Calculated properties

near-interfacial V_O defect with one S atom added, a-SiO2 on a-InGaZnO4, 6.4 Å into the a-InGaZnO4 from interface 1 / DFT-HSE06 (remark: one site in one model; not checked against measurements) / energy gain on capture of a free S atom (positive if bound) without change of the charge state +1 3.02 eV / energy gain on capture of a free S atom (positive if bound) without change of the charge state 0 4.36 eV